Computed values

Within r2SCAN, magnesium aluminum germanide (MgAl2Ge2) in P-3m1 is found to have a magnetization M of 0.00 Bohr magnetons per atom.
Within PBEsol, Ca4Ag4Cd intermetallic in I4/mmm is found to have a magnetization M of 0.00 Bohr magnetons per atom.
europium rhodium silicide (EuRhSi) in I41md was studied in r2SCAN, where its cell volume per atom equals 20.9 Å^3/atom.
Within HSE06, trigonal Mo2ZrO8 in P-3m1 is found to have a formation enthalpy of -2.39 eV per atom.
Within r2SCAN, Sr3Ga2Al2 intermetallic in Immm is found to have a formation enthalpy of -0.40 eV per atom.
PaBr4 in I41/amd was studied in r2SCAN, where its maximum local magnetic moment equals 0.96 μB, its volume magnetization μ_0M equals 0.00 T and its energy by which FM order is favored over the best competing order equals -1 meV per magnetic atom.
Sc2BaOF6 in Amm2 was studied in r2SCAN, where its G equals 45 GPa and its Young modulus equals 114 GPa.
NaFe2O4 in I-4 was studied in r2SCAN+U, where its magnetization M equals 0.14 Bohr magnetons per atom.
Within r2SCAN, GaAlTe2 in Pmn21 is found to have a magnetization M of 0.00 Bohr magnetons per atom.
Within r2SCAN, MnAl2Te4 in I-4 is found to have a maximum local magnetic moment of 4.41 μB, a volume magnetization μ_0M of 0.00 T and an energy by which FM order is favored over the best competing order of -2 meV per magnetic atom.
Within HSE06, strontium tungsten oxide (SrWO4) in Cmcm is found to have a theoretical minimum vertical gap between the valence and conduction bands of 6.24 eV.
NbSr7Si2N9 in P21/m was studied in r2SCAN, where its magnetization M equals 0.00 Bohr magnetons per atom.
rubidium niobium chloride (Rb2NbCl6) in I4/mmm was studied in r2SCAN+rVV10, where its magnetization M equals 0.00 Bohr magnetons per atom.
Within PBE, V3Pt intermetallic in Fm-3m is found to have a formation enthalpy of -0.26 eV per atom.
gadolinium iron boride (GdFeB4) in Pbam was studied in r2SCAN, where its density equals 7.27 g/cm3, its energy above the lowest-energy combination of other phases equals -4 meV atom⁻¹, its cohesive energy per atom equals 6.12 eV per atom and its density of states at the Fermi level equals 0.20 per eV per atom.
Within HSE06, Na2AuSb in Cmcm is found to have a theoretical band gap of 0.68 eV.